low-density amorphous InGaZnO4 (4.75 g/cm³), O atom (bonded to 1 In, 1 Ga and 1 Zn; 2.50 Å from the defect) at an O vacancy (charge 0; the missing O was bonded to 2 In and 1 Ga; nearest metals Ga at 1.9 Å, In at 1.9 Å, In at 2.4 Å, Zn at 3.3 Å and Zn at 3.4 Å); r²SCAN (remark: not checked against measurements; a learned potential made the glass; the structure isn't a minimum in HSE06; with the core hole its sign may differ); ΔE_B(O 1s, initial state) with respect to the pristine-film O average: 0.66 eV; ΔE_B(O 1s, initial state) with respect to the same site in the defect-free cell: 0.68 eV